Computed values

Within r²SCAN, Ag1 Ga1 In1 Mg1 (No. 160) is found to have an average volume per atom of 20.9 Å³ per atom.
Within r2SCAN+rVV10, C₁₂H₁₄CdCl₄N₂ (No. 14) is found to have an average volume per atom of 11.5 Å³ per atom.
HfTaNb4 (C2/m) was studied in r²SCAN, where its average volume per atom equals 18.6 Å³ per atom.
Within r²SCAN, Ti2CrPt (P4/mmm) is found to have an average volume per atom of 14.7 Å³ per atom.
Er1 Se4 Tl2 Y1 (No. 10) was studied in r2SCAN+rVV10, where its average volume per atom equals 28.2 Å³ per atom.
Within r²SCAN, Cu3 Mn1 Ti8 (No. 123) is found to have an average volume per atom of 15.5 Å³ per atom.
Ce3 Li1 S6 (No. 36) was studied in r²SCAN, where its average volume per atom equals 23.8 Å³ per atom.
Mg2CoIrAs2 (Ibam) was studied in r²SCAN, where its average volume per atom equals 16.3 Å³ per atom.
Ca3Ir2Ge4 (C2/m) was studied in r²SCAN, where its average volume per atom equals 20.7 Å³ per atom.
Ag1 Al1 Cs2 Sb2 (No. 72) was studied in r2SCAN+rVV10, where its average volume per atom equals 33.6 Å³ per atom.
Within r²SCAN, Ba2InSn7 (P-4m2) is found to have an average volume per atom of 32.5 Å³ per atom.
Within r2SCAN+rVV10, At2 Sr1 (No. 164) is found to have an average volume per atom of 48.1 Å³ per atom.
Within r²SCAN, lead vanadate fluorapatite (Pb₅V₃O₁₂F) is found to have an average volume per atom of 15.9 Å³ per atom.
Within r²SCAN, B1 Mg1 Ni4 (No. 191) is found to have an average volume per atom of 11.4 Å³ per atom.
Ca3Pd2Ga4 (C2/m) was studied in r²SCAN, where its average volume per atom equals 21.5 Å³ per atom.
Within r²SCAN, Pd2 Pt3 Sr1 (No. 191) is found to have an average volume per atom of 18.5 Å³ per atom.
C₈H₈CdN₆S₂ (No. 14) was studied in r2SCAN+rVV10, where its average volume per atom equals 11.7 Å³ per atom.
Within r²SCAN, Mg4RuGa5 (I4mm) is found to have an average volume per atom of 19.1 Å³ per atom.
Ca5 Cd1 O6 (No. 12) was studied in r²SCAN, where its average volume per atom equals 13.6 Å³ per atom.
Sr3Pd4Bi2 (C2/m) was studied in r2SCAN+rVV10, where its average volume per atom equals 25.6 Å³ per atom.
Hf2Pd3CuAl2 (P3m1) was studied in r²SCAN, where its average volume per atom equals 16.4 Å³ per atom.
CoIrAl2 (Fm-3m) was studied in r²SCAN, where its average volume per atom equals 12.6 Å³ per atom.
Within r2SCAN+U, In2NpO6 (P42/mnm) is found to have an average volume per atom of 13.4 Å³ per atom.
Within r²SCAN, Ca1 Ru3 Ta2 (No. 123) is found to have an average volume per atom of 17.2 Å³ per atom.